According to LDA on r2SCAN+rVV10 geometries, a free-standing (111) slab of monoclinic (P21/c) HfO2 with 5 cation layers (with 1 adsorbed H2O per face in a 49 Å² surface unit cell) (remark: the same calculation in r2SCAN+rVV10 missed its lab check) has an E_surf (mean of both faces, relative to the crystal and free H2O at 0 K) of 0.9 J m⁻² and an E_ads per H2O on the clean slab (negative if exothermic) of -2.139 eV.